First-principles data

double perovskite La2MgGeO6 was studied in r2SCAN, where its ε_inf equals 4.38, its min. optical phonon freq. (Γ point) equals 49 cm^-1 and its highest phonon frequency at Γ with the non-analytical term correction equals 722 cm^-1.
Within PBEsol, the (011) surface of Ti4GeSi3 [P21/m] is found to have a work function Φ of 4.16 eV.
Within DD-RSH-CAM with spin-orbit coupling, Mg3Nb2O8 [C2/m] is found to have a calculated electronic band gap of 7.71 eV.
Within r²SCAN+rVV10, a (101)-oriented TaW8 surface [I4/mmm] is found to have a γ_surf of 4.41 J/m2.
Within HSE06, MgHg2Te3 [Cc] is found to have a calculated lowest direct bandgap of 0.99 eV and a calculated Eg (with SOC) of 0.70 eV.
a (101)-oriented Ge5Se7 surface [C2/m] was studied in r²SCAN+rVV10, where its work function Φ equals 5.22 eV.
Within r2SCAN, CuGe2Sb3 [Cc] is found to have a lowest E_f (antisite pair) of 0.30 eV.
tetragonal Nb5Ge3 was studied in r²SCAN+rVV10, where its magnetic moment equals 0.00 μB per atom.
Within r²SCAN+D4, SiSe [Pnma] is found to have an interlayer sliding barrier of 8.71 meV/Å² and a sliding barrier ΔE_slide (larger value if there are two inequivalent gaps) of 8.71 meV/Å².
Ti3SnO8 [Cmmm] was studied in r2SCAN, where its modulus of rigidity (G) equals 112 GPa and its elastic modulus (E) equals 290 GPa.
Ho2TeSe2 [Immm] was studied in r²SCAN+rVV10 (remark: 4f moments left out), where its magnetic moment equals 0.00 μB per atom.
NbSi [Cmcm] was studied in r²SCAN+rVV10, where its mean atomic volume equals 15.3 Å³/atom.
Within r2SCAN, the (111) surface of Zr6Cu7Zn16 [Fm-3m] is found to have a non-dissociative NH3 adsorption energy with the r2SCAN functional of -1.24 eV.
Ba3CuAg [C2/m] was studied in r²SCAN+rVV10, where its interlayer sliding barrier equals 5.52 meV/Å² and its sliding barrier ΔE_slide (larger value if there are two inequivalent gaps) equals 5.52 meV/Å².
BaS2 [I4/mcm] was studied in r²SCAN+rVV10, where its static permittivity εs in the screened Coulomb potential of a point charge equals 9.7.
Within learned potential, on a structure that it relaxed and DFT didn't, a (111)-oriented pyrochlore Tl2Mn2O7 surface is found to have a MLIP adsorption energy of Cl (MLIP-relaxed structure, no DFT relaxation) of 0.04 eV.
Within the study of a defect in DD-RSH-CAM (with r²SCAN+rVV10's lattice and size correction), H_i in LiCaAs [Pnma] is found to have a depth of the defect donor level below the conduction band edge (DD-RSH-CAM functional) of 1.30 eV, a defect acceptor ionization energy EA − EV from DD-RSH-CAM of 0.67 eV, a depth of the deepest CTL from the closest band edge (DD-RSH-CAM functional) of 0.67 eV and a DD-RSH-CAM formation energy of H_i⁺ at the VBM referenced to H2 gas of 0.97 eV.
Within r2SCAN, Bi6O8S [C2/m] is found to have an E_f of -1.12 eV atom⁻¹.
orthorhombic perovskite CaCrO3 was studied in r²SCAN+U+rVV10, without spin-orbit coupling, averaged at 300 K, over all directions, where its avg. mh* equals 4.88 m₀.
Within r2SCAN, ordered Cd0.25Zn0.75S [I-42m] is found to have an E_f of -0.93 eV atom⁻¹.
Within PBEsol, a (110)-oriented TiTc2Sb surface [Fm-3m] is found to have a work function Φ of 4.35 eV.
Ta4Mo3Rh [Pmmm] was studied in r2SCAN, where its E_f equals -0.31 eV atom⁻¹.
a (10-12)-oriented Cd4Ta2O9 surface [P-3c1] was studied in HSE06, as a correction to r²SCAN, where its ionisation potential at the HSE06 level equals 7.30 eV and its E_vac − EC (HSE06) equals 3.42 eV.
Mg2GaPN4 [Pc] (against: CdTe) was studied in G0W0 from r²SCAN, where its one-shot GW band gap equals 5.48 eV.
Within band alignment (HSE06, as a correction to r²SCAN), a (111)-oriented La3YO6 surface [Ia-3] (against: InP) is found to have a HSE06 conduction band offset relative to InP of 2.82 eV, a HSE06 valence band offset (hole barrier) from InP of 0.38 eV and a HSE06 limiting barrier height from InP at the most stable surface of 0.38 eV.
a (001)-oriented Sc2NiAs surface [Amm2] (spin-restricted) was studied in r²SCAN+rVV10, where its γ_surf equals 1.41 J/m2.
Within HSE06, pyrochlore Lu2Sn2O7 is found to have a calculated lowest direct bandgap of 4.46 eV, a calculated density of 8.50 g/cm³ and an energy relative to competing phases of -21 meV atom⁻¹.
Ba2GeAs2 [P21/c] was studied in r²SCAN+rVV10, where its calculated density equals 5.29 g/cm³, its energy relative to competing phases equals -23 meV atom⁻¹ and its cohesion energy equals 4.04 eV atom⁻¹.
Within r2SCAN, Ni2Ir [Cmcm] is found to have a calculated density of 14.39 g/cm³, an energy relative to competing phases of 46 meV atom⁻¹, a cohesion energy of 5.42 eV atom⁻¹ and an electronic DOS g(EF) of 1.27 per eV per atom.
Within r2SCAN, CdAlAsTe [R3m] is found to have a modulus of rigidity (G) of 26 GPa and an elastic modulus (E) of 66 GPa.
L12 Mg3In was studied in r2SCAN, where its bulk modulus B0 equals 45 GPa.
Within DD-r²SCANH with spin-orbit coupling, alpha-GaAsO4 is found to have a calculated electronic band gap of 7.46 eV.